DFT results

[r2SCAN+rVV10] bare W(110), reaction TaCl5 → TaCl4* + Cl* at a full inhibitor layer of butanethiol (bound by BuSH → C4H9S* + ½ H2; 6.1 per nm²), 1.48 nm² cell (remark: an unconfirmed saddle; the inhibitors move aside, over an unknown barrier): reacting Ta-Cl distance at the transition state = 2.92 Å, reacting Ta-W distance at the transition state = 2.86 Å, reacting Cl-W distance at the transition state = 2.57 Å